{"formula": "Σ11 (113)[1-10] symmetric tilt grain boundary in diamond-cubic C", "xc": "r2SCAN", "remark": "from thin grains and few k-points, so it can be tenths of an eV off", "highest occupied state energy referenced to the bulk valence-band maximum [eV]": -0.22, "lowest unoccupied level relative to the bulk CBM [eV]": -0.56}
{"formula": "(111) twin plane in monoclinic HfO2", "xc": "PBEsol", "remark": "from thin grains and few k-points, so it can be tenths of an eV off; the two grains' band edges are offset, which narrows the gap", "highest occupied state energy referenced to the bulk valence-band maximum [eV]": 0.21, "lowest unoccupied level relative to the bulk CBM [eV]": 0.20}
{"formula": "Σ33 (225)[1-10] symmetric tilt grain boundary in rock-salt MgO", "xc": "PBEsol", "remark": "from thin grains and few k-points, so it can be tenths of an eV off; the two grains' band edges are offset, which narrows the gap", "highest occupied state energy referenced to the bulk valence-band maximum [eV]": 0.50, "lowest unoccupied level relative to the bulk CBM [eV]": -1.28}
{"formula": "Σ9 (221)[1-10] symmetric tilt grain boundary in diamond-cubic Si", "xc": "PBEsol", "remark": "from thin grains and few k-points, so it can be tenths of an eV off", "highest occupied state energy referenced to the bulk valence-band maximum [eV]": -0.06, "lowest unoccupied level relative to the bulk CBM [eV]": 0.06}